DFT results

[r²SCAN+rVV10 on rev-vdW-DF2 geometries] bare Cu(111), ordered monolayer of the alkyne C8H6 (R-C≡CH → RCC* + ½ H2, R = phenyl) (remark: not checked against measurements; a small difference, which magnifies errors): energy change per molecule added on taking the packing density from 3.64 to 4.55 per nm² (negative if energy is released) = -1.4 eV, energy change per molecule added on taking the packing density from 4.55 to 5.21 per nm² (negative if energy is released) = -0.7 eV